Ni monomer on Mg(0001) by transition-state theory on r²SCAN+rVV10 (remark: this method missed its lab check on barriers; the adatom is metastable, as it's lower once it enters or rearranges the surface) -> rate per path of hopping in the easiest direction (25 °C) 1.2e+11 s⁻¹
single Co adatom on Rh(1 ML, pseudomorphic)/Ir(111) by transition-state theory on r²SCAN+rVV10 (remark: not checked against measurements; the added element's arrangement is assumed; only a scale, as the barrier is under 3 kT) -> rate per path of hopping in the easiest direction (400 °C) 1.4e+11 s⁻¹
a single Ta adatom on Pd(100) by transition-state theory on r²SCAN+rVV10 with PBEsol's prefactor (remark: this method missed its lab check on barriers; the adatom is metastable, as it's lower once it enters or rearranges the surface; the program warned about an electronic state; the slab's magnetism may be an artefact) -> rate per path of hopping in the easiest direction (25 °C) 1.4e-22 s⁻¹, rate per path of hopping in the easiest direction (100 °C) 1.1e-15 s⁻¹, rate per path of hopping in the easiest direction (250 °C) 8.1e-08 s⁻¹, rate per path of hopping in the easiest direction (400 °C) 0.0019 s⁻¹
single Au adatom supported on a WS2 monolayer sheet by transition-state theory on r²SCAN+rVV10 (remark: this method missed its lab check on barriers; the prefactor is assumed, and may be tenfold off; only a scale, as the barrier is under 3 kT) -> rate per path of hopping in the easiest direction (250 °C) 1.1e+12 s⁻¹, rate per path of hopping in the easiest direction (400 °C) 2.4e+12 s⁻¹